At the HISS level, N_O with added H near the a-HfO2/a-InGa3Zn2O8 interface (0.6 Å into the amorphous InGa3Zn2O8 from interface 1) (remark: one site in one model; the glass itself may hold the carrier; the passivant doesn't stay bonded at the defect; includes a wider rearrangement of the stack; the same calculation in HSE06 missed its lab check) shows a trap energy ET − EV for the +5/+4 transition, with respect to the a-InGa3Zn2O8 valence band of 2.88 eV, a trap energy ET − EV for the +5/0 transition, with respect to the a-InGa3Zn2O8 valence band of 2.92 eV and a trap energy ET − EV for the +4/0 transition, with respect to the a-InGa3Zn2O8 valence band of 2.93 eV.
At the HISS level, interstitial O near the interface of amorphous Al2O3 on amorphous InGa3Zn2O8 (5.8 Å into the amorphous InGa3Zn2O8 from interface 1, bonded to 1 O at charge +2, bonded to 1 Ga + 2 In + 1 Zn at charge -2) (remark: one site in one model; the defect moves or rebonds away from this site; its depth differs with its charge; the same calculation in HSE06 missed its lab check) shows a trap energy ET − EV for the 0/-2 transition, with respect to the a-InGa3Zn2O8 valence band of 2.20 eV.